First-principles data

1. tetragonal Cs<sub>2</sub>TiWN<sub>4</sub> (space group I-4, No. 82): HSE06 calculated smallest direct gap 2.495 eV, shear modulus (Hill average) 38.98 GPa, Young's modulus (Hill average) 100.5 GPa, elastic constant C11 141.0 GPa, elastic constant C12 31.93 GPa, elastic constant C13 63.91 GPa
2. orthorhombic PbAu<sub>2</sub>SiSe<sub>4</sub> (space group I222, No. 23), at the lattice parameters of BaAu<sub>2</sub>SiSe<sub>4</sub>: optB88-vdW calculated smallest direct gap 0.448 eV
3. rhombohedral YWN<sub>3</sub> (space group R3c, No. 161): DD-RSH-CAM calculated smallest direct gap 2.384 eV
4. hexagonal SrLiP (space group P6<sub>3</sub>/mmc, No. 194), at the lattice parameters of SrLiAs: r²SCAN0 calculated smallest direct gap 3.088 eV
5. SnO (space group Pmn21), +2.25% shear strain between [100] and [001]: HSE06+D3(BJ) calculated smallest direct gap 2.760 eV; vs measured: unstrained SnO (P4/nmm): smallest direct gap = 2.27 eV
6. AgCd2InS4 (space group I-42m): HSE06 calculated smallest direct gap 1.785 eV
7. tetragonal Sr<sub>2</sub>ScO<sub>3</sub>F (space group P4/nmm, No. 129): WC calculated smallest direct gap 3.949 eV
8. orthorhombic ScWN<sub>3</sub> (space group Pmc2<sub>1</sub>, No. 26): WC calculated smallest direct gap 1.628 eV
9. LiBa4Ta3O12 (space group Im-3m): HSE06 calculated smallest direct gap 4.541 eV, median energy of the optical transitions 10.36 eV
10. triclinic C<sub>6</sub>H<sub>7</sub>FO<sub>3</sub> (space group P1, No. 1), at p = 1 GPa: PBEsol+D3 calculated smallest direct gap 4.982 eV
11. monoclinic Bi<sub>2</sub>S<sub>3</sub>O<sub>10</sub> (space group C2/c, No. 15), at the lattice parameters of Bi<sub>2</sub>Se<sub>3</sub>O<sub>10</sub>: HSE06 calculated smallest direct gap 4.928 eV
12. monoclinic ordered In<sub>0.2</sub>Ga<sub>0.2</sub>Al<sub>0.6</sub>Sb (space group Cm, No. 8), +1.6% equibiaxial strain in (001), other strain components zero: HSE06 calculated smallest direct gap 1.119 eV